Computed values

[GGA-PBE] α-Si3N4 [P31c, trigonal], neutral N vacancy (V_N) (site 1 of 4), 28-site supercell: total spin magnetic moment of the cell = 0.999 μB, largest local magnetic moment (spin contribution) = 0.204 μB
[LDA] TiPBr [P3m1, trigonal], neutral Br-on-P antisite (Br_P), 27-site supercell (remark: doubtful): total spin magnetic moment of the cell = 0.441 μB, largest local magnetic moment (spin contribution) = 0.088 μB
[HSE06] InSe, Si-for-In substitution (Si_In) in a sheet, site fraction 1/18 (remark: doubtful): total spin magnetic moment of the cell = 1 μB
[r²SCAN] YAlO3 [R32, rhombohedral], Ge-for-Al substitution (Ge_Al), site fraction 1/8: total spin magnetic moment of the cell = 1 μB, largest local magnetic moment (spin contribution) = 0.187 μB
[r²SCAN] Mg2SnSiO6 [R3, rhombohedral], Al-for-Si substitution (Al_Si), site fraction 1/7: total spin magnetic moment of the cell = 1 μB, largest local magnetic moment (spin contribution) = 0.051 μB
[LDA] InGa4AlN6 [Cm, monoclinic], C-for-N substitution (C_N) (site 3 of 4), site fraction 1/18 (remark: doubtful: the moment doesn't fit the electron count, so bands are partly filled on this k-mesh): total spin magnetic moment of the cell = 0.799 μB, largest local magnetic moment (spin contribution) = 0.319 μB
[PBE+D3(BJ)] Si3CO8 [C2], Al substituting for Si (site 2 of 2), 1 in 12: total spin magnetic moment of the cell = 0.962 μB, largest local magnetic moment (spin contribution) = 0.231 μB
[PBE+D3(BJ)] cubic GaP, neutral P vacancy (V_P), 32-site supercell (remark: doubtful): total spin magnetic moment of the cell = 0.000 μB, largest local magnetic moment (spin contribution) = 0.000 μB
[PBE+D3(BJ)] Ba2SrO3 [P-3m1, trigonal], La-for-Ba substitution (La_Ba), dopant: La, 12.5% (remark: doubtful): total spin magnetic moment of the cell = 0.001 μB, largest local magnetic moment (spin contribution) = 0.000 μB
[HSE06] In2Ga2Se3Te [P3m1, trigonal], Bi-for-Te substitution (Bi_Te), site fraction 1/4 (remark: doubtful): total spin magnetic moment of the cell = 0.001 μB, largest local magnetic moment (spin contribution) = 0.003 μB
[GGA-PBEsol] Al4PAs3 [Pmm2, orthorhombic], neutral Al vacancy (V_Al) (next to 4 As), -2.4% biaxial strain in the (001) plane, 32-atom supercell (remark: doubtful): total spin magnetic moment of the cell = 0.409 μB, largest local magnetic moment (spin contribution) = 0.036 μB
[RPBE] LiCrSSe [R3m, rhombohedral], neutral S vacancy (V_S), 28-site supercell: total spin magnetic moment of the cell = 23 μB, largest local magnetic moment (spin contribution) = 3.403 μB